Crystal; Space group; Functional; Mean W–neighbor distance (12 nearest neighbors) [Å]
Al2Pt2Co10WNb; Imm2, orthorhombic; r²SCAN; 2.598
Pt4W3Mo; Fmm2, orthorhombic; r²SCAN; 2.786